Simulation summary

When ordered Hf$_{0.5}$Zr$_{0.5}$GeO$_4$ (I-4) (-4.5% strain along the [001] axis, no transverse cell relaxation) is calculated with MACE-MPA-0 (machine-learned potential), the strain energy per atom is 23.34 meV per atom and the σ (uniaxial, tension positive) is -16.62 GPa.

We ran DFT-PBE on SrPbTi2O6 (Pmm2) (+2.4% uniaxial strain along [010]) and found that its strain energy per atom is 3.045 meV per atom and its σ (uniaxial, tension positive) is 2.503 GPa.